Computed values

## gaseous Nb(NtBu)Cl2⁺, cation of: (tert-butylimido)dichloroniobium
ωB97M-V//ωB97X-D3(BJ) results
spin degeneracy of the electronic ground state: 1

## Mo(110) (clean surface), MoCl5 adsorbed on a full inhibitor layer of hexafluoroacetylacetone (enol) (bound by Hhfac → C5HO2F6* + ½ H2; 2.6 per nm²), 1.54 nm² supercell
transition-state theory on optB88-vdW//r2SCAN+rVV10 results
remark: not checked against measurements; the adsorbed precursor has a lower state, perhaps behind a barrier; with estimated vibrations
log10 of the molecular desorption rate constant in s⁻¹ at 250 °C: 12.2